First-principles data

C₄H₁₆Cl₆N₂Pt (Immm), -2.4% [100] uniaxial strain; rVV10 (remark: doubtful); reciprocal of the direction-averaged inverse hole effective mass 4.976 m0
CaSnO3 (R-3); GLLB-SC (remark: doubtful); reciprocal of the direction-averaged inverse hole effective mass 2.714 m0
SiP₂O₆F₂ (P3̄), -1.5% (0001) biaxial strain; r2SCAN+D3(BJ) (remark: doubtful); reciprocal of the direction-averaged inverse hole effective mass 2.788 m0
thiourea phase V (CH₄N₂S), P = 4 GPa; r2SCAN+D3(BJ) (remark: doubtful); reciprocal of the direction-averaged inverse hole effective mass 1.039 m0
Mg₂Cu₄SiGeS₆Se₂ (Cm), P = 20 GPa; r²SCAN; reciprocal of the direction-averaged inverse hole effective mass 0.580 m0
Cd3Zn3S2Se4 (Pm); GGA-PBEsol; reciprocal of the direction-averaged inverse hole effective mass 0.254 m0
Pb₂STe (I4̄2d); r²SCAN (remark: doubtful); reciprocal of the direction-averaged inverse hole effective mass 0.600 m0
NaCuC₂ (P4/mmm); MGGAC; reciprocal of the direction-averaged inverse hole effective mass 1.641 m0